1. OH on Se's site in free-standing monolayer WSe2 (2H) under 2% biaxial compression: rev-vdW-DF2 (remark: not checked against measurements) formation energy when neutral (from O2 gas, H2 gas and solid Se) -0.68 eV
2. Si adatom defect on a suspended 1T-SnS2 monolayer: rev-vdW-DF2 (remark: depends on the cell's size; the same atoms are lower as another defect; not checked against measurements) formation energy when neutral (from diamond-structure Si) 1.12 eV
3. Si at the Se site of monolayer PdSe2 in the pentagonal phase (free-standing): HSE06 (remark: a hybrid suits the metal reservoir poorly; not checked against measurements) formation energy when neutral (from diamond-structure Si and solid Se) 0.68 eV
4. substitutional Te at one S site next to a vacant S site in the same S plane of freestanding single-layer 2H-MoS2: r2SCAN+rVV10 (remark: a lower bound, as the guest's own compounds aren't counted; not checked against measurements) E_form (neutral, Mo-rich, solid Te reservoir) 1.27 eV, E_form (neutral, S-rich, solid Te reservoir) 4.05 eV
5. iron atom replacing zirconium in a free-standing 1T-ZrSe2 monolayer: HSE06 (remark: depends on the cell's size; a hybrid suits the metal reservoir poorly; not checked against measurements) formation energy when neutral (from bcc Fe and hcp Zr) 4.44 eV
6. Mn atom occupying the B lattice site of a freestanding h-BN single layer: r2SCAN+rVV10 (remark: depends on the cell's size; a lower bound, as the guest's own compounds aren't counted; not checked against measurements) formation energy E_f of the neutral defect in the B-rich limit, relative to alpha-Mn 5.25 eV, formation energy E_f of the neutral defect in the N-rich limit, relative to alpha-Mn 2.56 eV
7. vanadium on Mo's site in free-standing monolayer MoSi2N4: HSE06 (remark: a hybrid suits the metal reservoir poorly; not checked against measurements) neutral formation energy from bcc V and bcc Mo -0.05 eV
8. OH on S's site in free-standing monolayer GeS (puckered): rev-vdW-DF2 (remark: a lower bound, as the guest's own compounds aren't counted; not checked against measurements) formation energy for q = 0, Ge-rich, with μ_O set by O2 gas and μ_H by H2 gas -1.15 eV, formation energy for q = 0, S-rich, with μ_O set by O2 gas and μ_H by H2 gas -0.69 eV
9. Pt interstitial inside the layer of free-standing monolayer 2H-MoTe2: r2SCAN+rVV10 (remark: not checked against measurements) E_form (neutral, fcc Pt reference) 1.94 eV
10. single W atom adsorbed on a free-standing 2H-WS2 monolayer at +4% biaxial strain: rev-vdW-DF2 (remark: the adatom has sunk in, nearly as a split interstitial; the same atoms are lower as another defect; not checked against measurements) formation energy for charge state q = 0, with μ_W from body-centered cubic W 5.12 eV, formation energy of the neutral defect under W-rich conditions 5.12 eV, formation energy of the neutral defect under S-rich conditions 7.47 eV
11. Ti on S's site in free-standing monolayer 1T-HfS2: rev-vdW-DF2 (remark: depends on the cell's size; the same atoms are lower as another defect; not checked against measurements) ΔHf (q = 0) from hcp Ti and α-S 4.51 eV
12. As on Se's site in free-standing monolayer GaSe: r2SCAN+rVV10 (remark: a lower bound, as the guest's own compounds aren't counted; not checked against measurements) E_form (neutral, Ga-rich, solid As reservoir) 0.54 eV, E_form (neutral, Se-rich, solid As reservoir) 1.80 eV
13. As on Sn's site in free-standing monolayer 1T-SnSe2: r2SCAN+rVV10 (remark: a lower bound, as the guest's own compounds aren't counted; not checked against measurements) E_form (neutral, Sn-rich, solid As reservoir) 1.66 eV, E_form (neutral, Se-rich, solid As reservoir) 0.55 eV